DFT results

- wurtzite AlN, +2% uniaxial deformation along [112̄0], cell otherwise fixed: LDA strain energy 4.830 meV/atom, applied uniaxial stress (σ > 0 for tension) 7.408 GPa